SrFeB [P4/nmm], (100) surface, film thickness 7.4 Å / DFT-PBEsol / surface energy σ: 1.43 J m-2
cadmium(II) oxide (CdO) [Pm-3n], (111) surface, film thickness 3.6 Å / r2SCAN+rVV10 (remark: doubtful: it includes the strain energy of another functional's geometry) / surface energy σ: 0.69 J m-2; vs observed: CdO (Fm-3m): mean surface energy 0.5 J/m² (rough surface enthalpy from heat of dissolution of powder, heat of solution calorimetry)
LaZn3Al [I4mm], (100) surface, film thickness 8.6 Å / MS0 (remark: doubtful: it includes the strain energy of another functional's geometry) / surface energy σ: 1.23 J m-2
CaAu2Si2 [I4/mmm], (100) surface, film thickness 8.6 Å / HSE12+SOC (remark: doubtful: it includes the strain energy of another functional's geometry) / surface energy σ: 1.00 J m-2